According to r2SCAN, orthorhombic IrCoZr2 (#38) has a Zr–Co nearest-neighbor distance of 2.64 Å and a Zr–Ir nearest-neighbor distance of 2.70 Å. According to r2SCAN, Cu2FeGeS4 (I-42m) has a mean combined spin moment of each Fe atom and the polarization it induces of 4 μB.